crystal  space group  system  functional  remark  result
Al2 As3 N3 P4  Amm2  -  r²SCAN+D3(BJ)  -  E_f 0.10 eV per atom
Hf3 S7 Se1 Sn1  P3m1  -  LDA  -  harmonic mean of the directional hole effective masses 0.267 m_e
Pb1 S3 Sr2  Immm  -  WC  -  harmonic mean of the directional hole effective masses 0.422 m_e
Al1 As1 Hf2 Ni2  I-42d  uniaxial strain ∥ [001]: +1%  r²SCAN+rVV10  -  calculated Eg^dir 0.682 eV
Hg4 Se1 Te4 Zn1  I-4m2  -  PET-OMAD-S (machine-learned potential)  -  lowest zone-centre optic mode frequency (negative when imaginary) 15.36 cm-1
Cs3Au2I  P4/mmm  -  r2SCAN  -  K0 13 GPa
SiSn  P63mc  +3% biaxial strain in the (0001) plane, other dimensions held  B3PW91  -  calculated band-gap energy 0.76 eV
In1 O1 P1 Zn1  Pmc2₁  -  r2SCAN  -  atomic volume 17.8 Å3/atom
C₆H₄F₈N₂O₆  P-1  uniaxial strain ∥ [100]: -1.5%  r²SCAN+rVV10  doubtful  conduction-band effective mass 7.64 m_e
Li1 Rb1 Se1  P4/nmm  uniaxial strain ∥ [100]: -1.2%  rev-vdW-DF2  -  atomic volume 26.7 Å3/atom
Al1 Mg1 Ni2  P4/mmm  -  MACE-MPA-0 (machine-learned potential)  -  elastic constant C44 84.48 GPa; Poisson's ratio (Voigt–Reuss–Hill average) 0.298; longitudinal sound velocity vl (polycrystalline) 5.810 km s⁻¹; polycrystalline transverse sound velocity 3.115 km s⁻¹; θD from elastic constants 440.4 K
Hg2 Mn1 N4 P1  Fmm2  -  r2SCAN  -  atomic volume 12.9 Å3/atom
hexagonal SrNiO₃  -  6 GPa  TASK  -  harmonic mean of the directional hole effective masses 3.528 m_e
CaMg2BN3  I4/mmm  -  LDA  -  atomic volume 11.7 Å3/atom
Hf1 Li1 Na1 O6 Te1  R3  -  WC  doubtful  harmonic mean of the directional hole effective masses 4.260 m_e
La2 N1 P1  P4/nmm  -  HSE06  -  calculated Eg^dir 0.428 eV
Bi1 In2 Ni3  P6/mmm  ordering with P6/mmm symmetry, 33% of pairs unlike  r2SCAN  -  atomic volume 18.0 Å3/atom
Bi2 Se2 Te1  I4/mmm  -  AM05  -  electronic DOS in a window of about ±0.2 eV centered on the Fermi energy 0.353 states/eV per atom
Co1 Cu1 La1 P2  I-4m2  -  WC  -  electronic DOS in a window of about ±0.2 eV centered on the Fermi energy 0.512 states/eV per atom
NiAs-type IrSn  -  -  sX-LDA  -  electronic DOS in a window of about ±0.2 eV centered on the Fermi energy 0.303 states/eV per atom; average Fermi velocity 9.620 10⁵ m/s
Fe1 Ni8 Pt3  P2/m  (100) biaxial strain, ε = -3%  PBEsol  -  lattice parameter along the a axis 5.212 Å; cell parameter along the b axis 3.498 Å; length of lattice vector c 8.074 Å; crystallographic density Dx 13.49 g/cm^3; mean nearest-neighbour distance 2.479 Å; shortest Pt–neighbor distance in the first coordination shell 2.479 Å
Mg1 O6 Sb2  C2/m  -  CHGNet 0.3.0+D3(BJ) (machine-learned potential)  without LO-TO splitting  top zone-centre optical mode 766 cm-1
Ag2 Cd1 S2  P2₁/c  -  r2SCAN  doubtful  harmonic mean of the directional hole effective masses 0.248 m_e
La1 Os1 Ru1 Si2  I-4m2  -  r2SCAN  -  crystallographic density Dx 9.009 g/cm^3; mean nearest-neighbour distance 2.563 Å; lattice parameter along the a axis 4.233 Å; length of lattice vector c 10.01 Å; mean Os-site bond distance (CN = 4) 2.384 Å